According to B3LYP-D4/C-PCM with no outer waters, [VO₂(C₂H₄O₂)₂(H₂O)₂]⁺ in aqueous solution (distorted octahedral, singlet, ligand bound by 2 carboxyl O, protonated at carboxyl O ×2; ligand, in any protonation state: acetate) has a shortest bond length from V to the ligand's carboxyl O of 2.148 Å, a longest bond length from V to the ligand's carboxyl O of 2.388 Å, a shortest bond length from V to oxo of 1.590 Å, a longest bond length from V to oxo of 1.623 Å and a bond length from V to water of 2.046 Å.